Simulation summary

crystal; space group; system; method; result
ScNi5; P6/mmm; (0001) surface, ending in 3 Ni over ScNi2; r2SCAN; electron work function 4.82 eV
CuTa4S8; P-1, #2; -; r2SCAN+rVV10; mean atomic volume 18.5 Å³/atom
ordered Cd0.5Zn0.5Te (31-3) surface; Cm, #8; CdZnTe2-terminated, with CdZnTe2 beneath; r2SCAN+rVV10; "avg. surface energy γ_s 0.35 J m-2; mean surface stress (f_xx + f_yy)/2 (tension positive) 0.2 N/m"
CdGa4P4S; R3m, #160; C_P, Wyckoff position 3a (0, 0, 0.25); DD-RSH-CAM; "transition level ε(0/-1) measured from the VBM 0.06 eV; transition level ε(0/-1) measured down from the CBM 2.45 eV"